With rev-vdW-DF2, we obtain for the band of the Si-O stretch of OH bonded to Si (mixed with the motion of the slab's own bonds; the lower in wavenumber of 2 such; one mode per cell) at the reacting site before the step O-H* + Si(nPr)Cl3 → O-Si(nPr)Cl2* + HCl on OH-terminated amorphous SiO2 (4.1 OH nm⁻²) (1.5 nm² cell) (remark: one small patch, and a learned potential made the glass) a mean length of the stretching bonds of 1.649 Å.
With DFT (PBEsol), we obtain for the band of the symmetric Si-Cl stretch of Cl bonded to Si (one mode per cell) at the reacting site after the step SiCl2(g) + Cl* → SiCl3* (at a surface Si atom) on Cl-covered Si(110) (1.3 nm² cell) (remark: the product may have lower forms) a mean length of the stretching bonds of 2.043 Å.